DFT-r2SCAN run on Rb3AgBe2F8 (P-3m1) finished: electron density of states mass = 0.74 m_e, effective density of conduction states at 300 K = 1.6e+19 per cm³, distance to the next conduction band = 2.82 eV, hole density of states mass = 42 m_e, effective density of valence states at 300 K = 6.8e+21 per cm³, distance to the next valence band = 0.00 eV
DFT-r2SCAN run on ErSi (Pnma, #62) finished: shear modulus = 74.7 GPa, Young's modulus = 179 GPa, Poisson ratio = 0.20, density = 7.80 g/cm³, hydrostatic bulk modulus = 99.7 GPa, universal anisotropy index = 0.21 [experiment: density = 7.874 g/cm³ (FeB type, X-ray)]
r2SCAN+U run on AlCr2GaO6 (R3, #146) finished: electron effective mass = 2.50 m_e
DFT-r2SCAN run on La4GeSi3 (Cm) finished: elastic constant (C44) = 66.3 GPa, elastic constant (C55) = 47.0 GPa, elastic constant (C66) = 44.0 GPa, elastic constant (C15) = 6.0 GPa, elastic constant (C25) = -3.5 GPa, elastic constant (C35) = -0.2 GPa